{"formula": "Ba₆MoWO₁₂", "sg": "R3̄", "xc": "r²SCAN+rVV10", "remark": "doubtful", "hole mass (harmonic mean over directions) [m_e]": 3.988}
{"formula": "CaCu₉Cd₂", "case": "(100) film, ca. 8 Å thick, outermost cadmium exchanged for zinc", "xc": "GGA-PBEsol", "remark": "doubtful", "density of states within about 0.2 eV of the Fermi level [states/eV per atom]": 0.329}
{"formula": "BaPd₂SnSb(100)", "sg": "P4/nmm", "case": "4.7 Å thick film", "xc": "r²SCAN+SOC", "work function [eV]": 3.65}
{"formula": "Fe₄Co₅(100)", "sg": "I4/mmm", "case": "8.4 Å thick film", "xc": "EAM (force field)", "surface energy [J/m²]": 1.98}